DFT results

Calculations on SrMgNH in R3m, rhombohedral with PBEsol (remark: doubtful: the cell is unstable against strain in DFT) yield an elastic constant C11 of 115.6 GPa, an elastic constant C12 of 53.40 GPa, an elastic constant C13 of 19.47 GPa, an elastic constant C33 of 80.72 GPa and an elastic constant C44 of -6.57 GPa.
With PET-OMAD-S (machine-learned potential), we obtain for GaAl3AsSb3 in P3m1 an elastic constant C44 of 24.79 GPa, a Poisson's ratio (Hill average) of 0.271, a Vickers hardness (empirical estimate) of 4.314 GPa, a longitudinal speed of sound in a polycrystal of 4.518 km/s, a transverse speed of sound in a polycrystal of 2.532 km/s and an elastic Debye temperature of 277.9 K.